DFT results

With DFT-PBEsol, we obtain for Ag₂GeS₃ (Cc, no. 9) ((001) biaxial strain, ε = +1.5%) a maximum distance from Ag to its first-shell neighbors of 2.551 Å and a lattice strain Δd/d0 of the (001) planes of -1.491 %.
With DFT-r2SCAN, we obtain for Ag₂CoNiAl₄ (P4mm, no. 99) an average volume per atom of 13.9 Å^3/atom.
Calculations on InGaAl₅P₇ (R3m, no. 160) ((0001) biaxial strain, ε = +2%) with PET-OMat-S (machine-learned potential) yield a total energy per atom referenced to zero strain of 8.973 meV atom⁻¹ and a mean in-plane stress (negative in compression) of 3.228 GPa.
With DFT-r2SCAN, we obtain for Cd₂AlIn₃Se₈ (R3̄m, no. 166) an effective mass of electrons of 0.08 m_e.